DFT results

Formula & Symmetry & System & Theory & Onset of strong absorption (10 per μm) [eV] & Reflectance at 589 nm [%] & Refractive index at 589 nm & Extinction coefficient at 589 nm & Refractive index at 193 nm & Extinction coefficient at 193 nm \\
\hline
B₆NP₅ & Pmm2, No. 25 & +3% (001) biaxial strain & DD-RSH-CAM & 4.086 & 25.13 & 3.010 & 0.029 & 4.547 & 2.207 \\